Simulation summary

Crystal & Symmetry & Case & Method & Calculated energy band gap [eV] \\
\hline
MnSn$_4$ & Fmmm & - & DFT-HSE06 & 0.0 \\
Ni$_3$SnN & Pm-3m & biaxial ε$_∥$ = +1.5%, (111) plane & DFT-HSE06 & 0.0 \\
MgBeSe2 & I-42d & - & r2SCANh & 3.8 \\
SrCuPF & P4/nmm & on the lattice of SrCuAsF & DFT-HSE06 & 0.0 \\